* gallium mononitride, manganese dopant on a gallium site next to the nitrogen self-interstitial (Mn_Ga–N_i), charge +1, spin 2, about Cs symmetry, nucleus: Ga with 4 N at 1.94 to 1.97 Å, 3.16 Å from the atom with the most spin, mean of 2 alike: PBEsol on HSE06 geometries (remark: a state with opposed spins is lower; not HSE06's ground state; the isotropic part lacks core polarization) ⁶⁹Ga isotropic hyperfine coupling 14.8 MHz, Ga-69 dipolar hyperfine constant A_dip (A∥ = A_iso + 2A_dip) 0.86 MHz